DFT results

Task: estimate the PBEsol result for the band of the bend of CH bonded to two C and Ir (mixed with the skeletal bend at CH bonded to two C and Ir; the 2nd highest in wavenumber of 5 such; one mode per cell) at the reacting site after the step O-H* + Ir(MeCp)(chd) → O-Ir(chd)* + MeCpH (chd = 1,3-cyclohexadiene) on SiO2(101) (α-cristobalite, 4.9 single silanols/nm²) (1.6 nm² cell) (remark: such values missed their lab check in r2SCAN+rVV10; the product may have lower forms).
Answer: harmonic normal-mode frequency 999 cm^-1